DFT results

Compound	Symmetry	Theory	Result
trigonal Ir3Pt3TlNa2B7N7Te12	P3	HSE06	calculated least direct gap 0.55 eV
cubic Ru3Ge4As3	Im-3m	HSE06	calculated least direct gap 1.04 eV
monoclinic TiHf29O32N18	Cm	HSE06	calculated least direct gap 1.58 eV; calculated band gap with spin-orbit coupling 1.54 eV
monoclinic SnHf2O5	P21/c	HSE06	calculated least direct gap 3.39 eV; calculated band gap with spin-orbit coupling 3.13 eV; density 8.75 g/cm³; energy above competing phases 28 meV/atom
monoclinic AlAgGe2Se4	P21/c	HSE06	calculated least direct gap 2.37 eV; calculated band gap with spin-orbit coupling 2.14 eV
Sr-åkermanite (MgSr2Si2O7)	P-421m	HSE06	calculated least direct gap 6.62 eV
ScAlP2	I-42d	HSE06+D3	calculated least direct gap 2.21 eV; density 2.50 g/cm³; energy above competing phases 410 meV/atom
monoclinic MoVLiO6	P2/m	r2SCAN	calculated least direct gap 2.69 eV; calculated band gap with spin-orbit coupling 2.59 eV